Computed values

BiRhLa [F-43m]
functional: r²SCAN+rVV10
remark: the magnetic order is undecided
highest magnetic moment on any atom: 0.18 Bohr magnetons
saturation magnetization: 0.06 T
magnitude of the spin polarisation of the Fermi-level density of states: 29 %
magnetic energy difference ΔE = E_other − EFM (lowest-energy other order): 1.2 meV per magnetic atom

CuYPbSe₂S [Cmcm]
functional: DFT (r2SCAN)
volume: 23.1 Å^3/atom

SnGeTe₂ [R3m], temperature: 600, bands: hse06, carriers: holes, doping: 19
functional: strained cells' stresses (r²SCAN+rVV10)
longitudinal elastic modulus (AMSET input): 68 GPa

wurtzite gallium arsenide [P6₃mc]
functional: HSE06+D3
calculated bandgap energy: 1.53 eV
experiment: GaAs (phase not stated): band gap 1.4 eV (n+ layer, rounded value)

Hf₂PbBaO₆ [Imm2]
functional: a calculation of effective masses (r²SCAN on HSE06's structure, without spin-orbit coupling)
direction-averaged hole mass: 1.43 m₀
electron effective mass for density of states calculations: 0.76 m₀
m*e along the lightest axis: 0.34 m₀
electron effective mass in the heaviest direction: 0.63 m₀
energy of the next band above the CBM at the same k-point, relative to the CBM: 1.33 eV
m*_DOS,h: 3.88 m₀

RbSbBr₆ [C2/c]
functional: r²SCAN+rVV10
calculated density: 4.42 g/cm3
decomposition energy (negative if stable): -29 meV atom⁻¹
E_coh: 2.47 eV/atom

AlMnSi [Fdd2]
functional: time-dependent LDA
position of the main maximum of −Im(1/ε) in TD-DFT: 20.1 eV

LiAuI4 [P21/c]
functional: r²SCAN+rVV10
formation energy per atom: -0.50 eV/atom

InCdMgLi [Pmn2₁]
functional: r²SCAN, from the optical spectrum
plasma frequency of the Drude term: 6.12 eV

Cu₂LiBr₃ [Imm2]
functional: hybrid DFT (HSE06)
calculated bandgap energy: 2.94 eV

Ge₂ICl₃ [P2₁/m]
functional: hybrid DFT (HSE06)
calculated minimum direct energy gap: 2.99 eV

ThZn₂BaO₅ [P4/mmm]
functional: hybrid DFT (HSE06)
calculated bandgap energy: 2.97 eV

Ta₂LaNaO₇ [I-4m2]
functional: DD-r²SCANH with spin-orbit coupling
calculated bandgap energy: 5.10 eV

Ba2Nb2O7 [Ima2]
functional: DFT (PBEsol)
formation energy per atom: -2.94 eV/atom

Cs₂TeSe₂ [Imm2]
functional: r²SCAN+rVV10
low-frequency dielectric constant: 19.4

Ho₂SeS₂ [Immm]
functional: r²SCAN+rVV10
volume: 26.7 Å^3/atom